Formula	Symmetry	System	Theory	Remark	Result
m-hafnium oxide	-	complex formed by a titanium-on-hafnium substitution and a zirconium-on-hafnium substitution, charge +1, spin 1/2, about C1 symmetry, nucleus: Hf with 7 O at 2.03 to 2.27 Å, 2.27 Å from the atom with the most spin	PBEsol on HSE06 geometries	hardly checked against measurements for such a metal; the isotropic part lacks core polarization	isotropic ¹⁷⁷Hf hyperfine coupling a -9.92 MHz; axial ¹⁷⁷Hf hyperfine coupling b (A∥ = a + 2b) -0.33 MHz
a-In–Ga–Zn–O with cation ratio In:Ga:Zn = 2:1:2	-	O atom (bonded to 2 In and 1 Zn; 2.61 Å from the defect) at interstitial H (charge -1; as H on metal; nearest metals Zn at 1.6 Å, In at 2.1 Å, In at 2.6 Å, In at 3.0 Å and In at 3.4 Å)	HSE06 on r²SCAN geometries	such values missed their lab check; a learned potential made the glass; usually not the lowest form at this charge; the sign means little, as η is near 1	quadrupole coupling C_Q of ¹⁷O 5.74 MHz
second transition state in the aqueous cleavage of the Si-O bond of Si(OSiH3)2F-OSiH3 (a cluster model of SiO2) by NH2OH (by its O)	-	3 further explicit waters, etchant at 1 mol/L, associative path; at this point: H transfer	ωB97M-V/SMD//B3LYP-D4	-	Si-O Wiberg bond order (bond to the leaving group) 0.43; intrinsic atomic orbital charge on the central Si 1.90 e; intrinsic atomic orbital charge on the leaving O -0.91 e
wurtzite gallium nitride	P6$_3$mc	complex formed by an aluminum-on-gallium substitution and a manganese-on-gallium substitution, charge 0, spin 2, about Cs symmetry, nucleus: Ga with 4 N at 1.94 to 1.97 Å, 3.15 Å from the atom with the most spin, mean of 2 alike	PBEsol on HSE06 geometries	the isotropic part lacks core polarization	isotropic ⁶⁹Ga hyperfine coupling a 14.6 MHz; axial ⁶⁹Ga hyperfine coupling b (A∥ = a + 2b) 0.84 MHz